Computed values

LaYAl2O6 (space group I-42m), -0.5% biaxial strain parallel to (001) / AM05 / calculated band gap E_g: 3.54 eV
TiN2S6 (space group Fdd2) / DFT (PBE) / volumetric mass density: 1.561 g cm⁻³ / mean distance to the closest neighbouring atom: 1.776 angstrom / lattice parameter a: 9.568 angstrom / b: 13.80 angstrom / c: 17.29 angstrom / mean distance between the nitrogen site and the 4 closest atoms: 2.020 angstrom
In3Al3PAs5 (space group Cm), -3% uniaxial deformation along [001] / DFT (LDA) / calculated band gap E_g: 0.55 eV
ordered Mg0.2Zn0.8O (space group R3m), +1.5% biaxial strain parallel to (0001) / rigid-ion Morse (force field) / elastic strain energy: 3.991 meV/atom / mean biaxial stress (tension positive): 3.586 GPa
zinc blende aluminum phosphide / DFT (PBE) / calculated band gap E_g: 1.63 eV [observed: band gap = 2.41 eV (zincblende, 298 K, indirect)]
Al3As2PO12 (space group C2), -0.8% uniaxial deformation along [001] / DFT (PBE) / elastic strain energy: 0.276 meV/atom / axial stress under uniaxial loading (tensile positive): -0.562 GPa
Sn2C3Si3 (space group R3m) / DFT (PBE) / DOS within ~0.2 eV of E_F: 0.216 states/eV per atom
Rb5Fe2NiO6 (space group I-42d) / PBE+U / magnetic moment: 0.36 Bohr magnetons per atom
MnCrGe2 (space group Fm-3m) / MACE-MPA-0 (machine-learned potential) / E_f: 0.11 eV/atom
V2MnCoBi2 (space group R3m) / MACE-MPA-0 (machine-learned potential) / lowest zone-centre optic mode frequency (negative when imaginary): 67.60 cm-1
CuZnAlSb2 (space group Pmmm) / PBE+D3(BJ) (remark: without LO-TO splitting) / highest Γ-point phonon frequency: 283 cm-1
ordered PbZr0.5Ti0.5O3 (space group P4/mmm), lattice fixed to that of Ba2ZrTiO6 / DFT (PBEsol) (remark: without LO-TO splitting) / highest Γ-point phonon frequency: 696 cm-1
PtPd3CuAl3 (space group P4mm), -2.4% biaxial strain parallel to (100) / SevenNet-0 (machine-learned potential) / elastic strain energy: 2.811 meV/atom / mean biaxial stress (tension positive): -1.409 GPa
HfW2MoN4 (space group P-3m1) / PET-MAD-S 1.6 (machine-learned potential) / B_0: 312 GPa
ordered SnS1.5Se0.5 (space group Cm) / PBE+D3(BJ) / lowest zone-centre optic mode frequency (negative when imaginary): 64.96 cm-1
γ-germanium telluride / r2SCAN+rVV10 / longest Te–X distance (X = first-shell neighbor): 3.159 angstrom